First-principles data

Crystal & Space group & Case & Method & Remark & Principal ²⁹Si hyperfine value (smallest in size) [MHz] & Principal ²⁹Si hyperfine value (middle in size) [MHz] & Principal ²⁹Si hyperfine value (largest in size) [MHz] \\
\hline
4H-SiC & - & vacant Si site adjacent to a vanadium-on-Si substitution, 4H polytype, charge -2, spin 1/2, on the hexagonal site of Si and the quasi-cubic site of Si, about C1 symmetry, nucleus: Si with 4 C at 1.83 to 1.91 Å, 1.83 Å from the atom with the most spin, the higher in isotropic coupling's size of 2 such & hybrid DFT (HSE06) & the ground state is unsure; the isotropic part lacks core polarization & 28.6 & 30.6 & 32.8 \\
β-Si3N4 & P63/m & Tc on Si's site, charge 0, spin 1/2, about Cs symmetry, nucleus: Si with 4 N at 1.71 to 1.75 Å, 3.27 Å from the atom with the most spin, mean of 2 alike & hybrid DFT (HSE06) & the isotropic part lacks core polarization & -21.2 & -21.4 & -26.4 \\